Al2AsCuSe2 in F222, No. 22 by optB88-vdW -> harmonic average of the effective mass of holes over crystal directions 0.342 m_0
Ge3As2P in C2/m, sheet, 2 layers by rVV10 -> harmonic average of the effective mass of holes over crystal directions 0.617 m_0
BiISe in P21/m, No. 11 by rVV10 -> harmonic average of the effective mass of holes over crystal directions 0.771 m_0, Voigt–Reuss–Hill shear modulus 8.85 GPa, modulus of elasticity (Hill average) 23.19 GPa, VRH Poisson's ratio 0.310
As2CuK2Rb3 in R-3m, No. 166 by r²SCAN+D4+SOC -> harmonic average of the effective mass of holes over crystal directions 1.341 m_0
Pt3S9SeSn2 in Cm, No. 8 by rev-vdW-DF2 -> harmonic average of the effective mass of holes over crystal directions 0.695 m_0
GeN2Sn in Ima2, No. 46 by r2SCAN meta-GGA -> harmonic average of the effective mass of holes over crystal directions 0.585 m_0
Sn5SSe4 in C2/m by HLE16 (remark: doubtful) -> harmonic average of the effective mass of holes over crystal directions 0.092 m_0
tetragonal SrTiO3 in I4/mcm by HSE06 hybrid DFT (remark: doubtful) -> harmonic average of the effective mass of holes over crystal directions 1.158 m_0
Ag2HgI2Se in Cmc21, No. 36 by r2SCAN meta-GGA -> harmonic average of the effective mass of holes over crystal directions 2.048 m_0, Voigt–Reuss–Hill shear modulus 5.79 GPa, modulus of elasticity (Hill average) 16.03 GPa, VRH Poisson's ratio 0.385, polycrystalline longitudinal elastic wave velocity vl 2.220 km/s, aggregate shear-wave velocity VS 0.961 km/s
IO6PtRb in P312, No. 149 by TM (remark: doubtful) -> harmonic average of the effective mass of holes over crystal directions 6.027 m_0
AlIn3N5Sc in Imm2, No. 44 by DFT (PBEsol) -> harmonic average of the effective mass of holes over crystal directions 0.691 m_0, Voigt–Reuss–Hill shear modulus 54.92 GPa, modulus of elasticity (Hill average) 147.0 GPa, VRH Poisson's ratio 0.338, polycrystalline longitudinal elastic wave velocity vl 6.253 km/s
CuSO4 in P21/m, sheet, 1 layer by r²SCAN+D3(BJ) (remark: not the ground state; doubtful) -> harmonic average of the effective mass of holes over crystal directions 3.421 m_0
Cs2LiSb in Cmcm, No. 63 by revTPSS (remark: doubtful) -> harmonic average of the effective mass of holes over crystal directions 1.727 m_0
CaCuNa2S4Y in P-42m, No. 111 by r2SCAN meta-GGA (remark: doubtful) -> harmonic average of the effective mass of holes over crystal directions 1.973 m_0
Pb10TeSSe8 in P-1 by LAK (remark: doubtful) -> harmonic average of the effective mass of holes over crystal directions 0.156 m_0
B2K4LiNaP4 in Cm, No. 8 by SOGGA -> harmonic average of the effective mass of holes over crystal directions 1.038 m_0, excess enthalpy over a mechanical mixture of C2/m K2NaBP2 and C2/m K2LiBP2 5.004 meV atom⁻¹
BaSSe in Cmcm, No. 63 by rVV10 -> harmonic average of the effective mass of holes over crystal directions 0.582 m_0
Br2Fr5I3 in C2/m, No. 12 by DFT (PBEsol) (remark: doubtful) -> harmonic average of the effective mass of holes over crystal directions 1.641 m_0
AlCrSe3 in P21/m, No. 11, free-standing 2D crystal, 1 layer by HSE06 hybrid DFT -> harmonic average of the effective mass of holes over crystal directions 0.429 m_0, highest spin magnetic moment among all atomic sites 3.142 μ_B
Mg3SeTe2 in Immm, No. 71 by vdW-DF-cx -> harmonic average of the effective mass of holes over crystal directions 0.497 m_0, Voigt–Reuss–Hill shear modulus 37.05 GPa, modulus of elasticity (Hill average) 90.32 GPa, VRH Poisson's ratio 0.219, polycrystalline longitudinal elastic wave velocity vl 4.754 km/s, aggregate shear-wave velocity VS 2.852 km/s
KNbO9Rb2Ta2 in P3m1, No. 156 by HSE06 hybrid DFT (remark: doubtful) -> harmonic average of the effective mass of holes over crystal directions 1.431 m_0
BaCrF8Sr2 in P-1, No. 2 by PBEsol+SOC (remark: doubtful) -> harmonic average of the effective mass of holes over crystal directions 7.501 m_0
GaAlSeS in P3m1, sheet, 1 layer by DFT-LDA -> harmonic average of the effective mass of holes over crystal directions 0.240 m_0
Hf2ZrSnO8 in P-42m by DFT (PBEsol) (remark: doubtful) -> harmonic average of the effective mass of holes over crystal directions 1.680 m_0
AsMgPSn in Cc, No. 9 by r2SCAN meta-GGA -> harmonic average of the effective mass of holes over crystal directions 0.254 m_0
Bi2Te3 in Pnma, No. 62, free-standing 2D crystal, 2 layers by r²SCAN+D3(BJ) -> harmonic average of the effective mass of holes over crystal directions 0.699 m_0
CdS2Se3Zn4 in R3m, No. 160 by DFT (PBEsol) -> harmonic average of the effective mass of holes over crystal directions 0.255 m_0, Voigt–Reuss–Hill shear modulus 26.54 GPa, modulus of elasticity (Hill average) 70.24 GPa, elastic constant C11 107.2 GPa, elastic constant C12 47.08 GPa
CdS2Se4Zn5 in P31m, No. 157 by MGGAC -> harmonic average of the effective mass of holes over crystal directions 0.446 m_0
S2SeTe5W4 in Cm, No. 8 by rev-vdW-DF2 -> harmonic average of the effective mass of holes over crystal directions 1.856 m_0, excess enthalpy over a mechanical mixture of Cm W4Se3Te5 and Cm W4S3Te5 1.233 meV atom⁻¹
AsFe4P3Se4 in P1, No. 1 by r2SCAN meta-GGA -> harmonic average of the effective mass of holes over crystal directions 1.238 m_0, excess enthalpy over a mechanical mixture of P21/c FePSe and P21/c FeAsSe 8.336 meV atom⁻¹
GeS3Sn in P21/c, No. 14 by r²SCAN+rVV10 -> harmonic average of the effective mass of holes over crystal directions 0.709 m_0
O4SnSr2 in Cmce, No. 64 by DFT (PBEsol) (remark: doubtful) -> harmonic average of the effective mass of holes over crystal directions 4.323 m_0